Simulation summary

Q: What does our DFT code (PBEsol) give for Si: silicon with 3 B, 1 N and 1 H added, and 3 Si removed, in charge state −2, structure 6e9739?
A: The net change in energy since the start is 0.17 eV.

Q: What does VASP (LDA) give for In displaced from its lattice site in InSb at +1% strain?
A: The atomic displacement threshold energy (Ed) is 5.98 eV, the return barrier Eb is 0.465 eV and the relaxation volume ΔV per pair is -16.7 Å^3.

Task: estimate the VASP (PBEsol) result for Ti Σ7(21-30) with two Ni.
Answer: grain boundary energy per unit area -0.285 J/m², interface separation work (W_sep) 3.86 J/m² and grain-boundary segregation energy E_seg -0.914 eV per solute

Q: What does r²SCAN+rVV10 give for Li2HfCl6 (No. 162)?
A: The formation energy is -2.2 eV atom⁻¹.

Q: What does r²SCAN+rVV10 give for γ-VH2 (Fm-3m)?
A: The formation energy is -0.3 eV atom⁻¹.

Q: What does our DFT code (PBE) give for the gold (100) surface with successive layers of MgO, NiO and MgO at a compressive strain of 2%?
A: The work function Φ is 3.49 eV, the ΔE_ordering is 194 meV, the film stress × thickness is -6.58 N/m and the interface separation work (W_sep) is 0.476 J/m².

Task: estimate the HSE result for NaSi (C2/c).
Answer: calculated direct band gap 1.77 eV

Q: What does r²SCAN give for BaIr2P2 (No. 139)?
A: The formation energy is -1.0 eV atom⁻¹.

Q: What does Band-to-band tunnelling model with HSE06 gap and PBE momentum matrix elements give for 10 µm of 3C-SiC, doped to 1e16 cm⁻³ (remark: an upper limit)?
A: The log10(J_tunnel) at VBR is -20 A/cm².

Task: estimate the r²SCAN+rVV10 result for alpha-AlO(OH).
Answer: calculated density 3.41 g cm⁻³, energy relative to competing phases -23 meV atom⁻¹ and cohesive energy per atom 5.49 eV atom⁻¹
In the lab, AlO(OH) (Pnma) shows a density of 3.4 g/cm³ (diaspore, specific gravity).

Task: estimate the r²SCAN result for ScNbO4 (No. 14) (treated as non-magnetic).
Answer: calculated density 4.70 g cm⁻³ and cohesive energy per atom 6.96 eV atom⁻¹

Task: estimate the the free ion's multiplets result for UAl2 (Fd-3m).
Answer: effective magnetic moment of the free f ion at room temperature 3.7 μ_B